Calculated properties

formula, case, functional, remark, "H binding energy relative to interstitial H 4.1 Å into a-Al₂O₃, positive if bound, EF at midgap of a-InGa₃Zn₂O₈ [eV]"
an O vacancy with added H near the interface of amorphous Al2O3 on amorphous InGa3Zn2O8, 0.7 Å into the amorphous Al2O3 from interface 1, HSE, "one site in one model; a lower structure may be missing; the passivant doesn't stay bonded at the defect; binding against interstitial H probably comes from the glass's unlike sites, not an attraction; includes a wider rearrangement of the stack; not checked against measurements", 0.72